We ran r2SCAN on intermetallic CeRh2 (Fd-3m, #227) and found that its density is 10.64 g/cm³, its cohesive energy is 5.70 eV/atom and its states at Fermi level is 1.236 per eV per atom.